DFT results

We ran DFT-LDA on Ag2CuSn in P-6m2 (remark: doubtful) and found that its D(E) averaged from about 0.2 eV below to about 0.2 eV above EF is 0.309 states/eV per atom.
When alpha-W₂C in P3̄m1 (-0.8% (0001) biaxial strain) is calculated with MACE-MPA-0 (machine-learned potential), the strain energy is 2.035 meV/atom and the direction-averaged in-plane stress σip (positive for tension) is -3.238 GPa.
When LaAgTi₂O₆ in P4/mmm is calculated with DFT (PBEsol) (remark: doubtful: it includes the strain energy of another functional's geometry), the formation enthalpy is -2.81 eV/atom.
We ran DFT (PBE) on beta-Zn2V2O7 in C2/m (at 3 GPa) and found that its calculated band gap Eg is 1.99 eV.